With HSE, we obtain for a neutral He interstitial in Y2RhAl8 [P4/mmm] (33-atom cell, from the pure elements) (remark: doubtful: it includes the strain energy of another functional's geometry) a defect formation energy of 1.37 eV.

With PET-MAD-S 1.6 (machine-learned potential), we obtain for a tungsten dopant on a vanadium site in zircon scandium vanadate (1 out of 6) a substitution energy E<sub>sub</sub> of 1.46 eV.

Calculations on a silicon dopant on an aluminum site in Ga<sub>2</sub>AlPAs<sub>2</sub> [C2] (1 out of 6) with GGA-PBEsol (remark: doubtful) yield a substitution energy E<sub>sub</sub> of 1.49 eV.

With SCAN+rVV10, we obtain for Ta<sub>3</sub>W<sub>2</sub>Mo(110) surface [P4/mmm] (thickness t = 4.5 Å) (remark: doubtful: it includes the strain energy of another functional's geometry) a specific surface energy of 3.23 J m⁻².

Calculations on a (110) film of Sr2Sn2Bi (about 9 Å thick (on the ordered crystal's own axes)) with HSE yield a computed energy gap of 0.00 eV.

Calculations on the (10-10) surface of FeIrGa [P-62m] (10.3 Å film) with r²SCAN yield a specific surface energy of 2.00 J m⁻².

With GW (G0W0@r2SCAN), we obtain for Mg<sub>2</sub>GeSe<sub>4</sub> [I-42m] a computed largest gap near E<sub>F</sub> of 3.676 eV and a computed HOMO-LUMO gap of 3.676 eV. In experiments on Mg2GeSe4 (orthorhombic, Pnma), the band gap is 2.02 eV (single crystal).

Calculations on HfTiNbN<sub>3</sub>(11-20) surface [P3m1] (thickness t = 6.2 Å) with BLYP (remark: doubtful: it includes the strain energy of another functional's geometry) yield a specific surface energy of 2.05 J m⁻².

Calculations on a bismuth dopant on a silicon site (site 2 of 2) in ScSi<sub>2</sub>NbO<sub>8</sub> [I-4] (1 out of 4) with GGA-PBEsol (remark: doubtful: the moment doesn't fit the electron count, so bands are partly filled on this k-mesh) yield a cell spin magnetic moment of 0.532 μB and a largest on-site spin moment of 0.070 μB.

Calculations on Hf<sub>6</sub>PdGa<sub>2</sub>(10-10) surface [P-62m] (thickness t = 6.7 Å) with HSE yield a WF of 4.08 eV.

With GGA-PBEsol, we obtain for a titanium dopant on a tin site in Ba<sub>3</sub>ScSn<sub>2</sub>O<sub>9</sub> [P-3m1] (1 out of 6) (remark: doubtful) a substitution energy E<sub>sub</sub> of -4.58 eV.

Calculations on a neutral aluminum-site vacancy (site 1 of 4) in CuAl<sub>7</sub> [P4/mmm] (supercell of 32 atoms, under aluminum-rich conditions) with SG4 (remark: doubtful: it includes the strain energy of another functional's geometry) yield a defect formation energy of 0.90 eV.

With LDA, we obtain for c-silicon(311) surface (9.8 Å slab, dangling bonds saturated with H) (remark: doubtful: it includes the strain energy of another functional's geometry) a surface energy referenced to the bulk and molecular H<sub>2</sub> of 0.257 J m⁻².

With BLYP, we obtain for MnFe<sub>2</sub>Ni<sub>3</sub>(110) surface [Amm2] (thickness t = 3.7 Å) (remark: doubtful: it includes the strain energy of another functional's geometry) a specific surface energy of 1.95 J m⁻².

With GGA-PBEsol, we obtain for InGaAl₄P₂Sb₄ [Cm] a bulk modulus K of 59 GPa.

Calculations on a neutral germanium-site vacancy in Y<sub>2</sub>Zn<sub>3</sub>Ge [Fmmm] (supercell size: 36 atoms, reference: pure elements) with GGA-PBEsol yield a defect formation energy of 2.75 eV.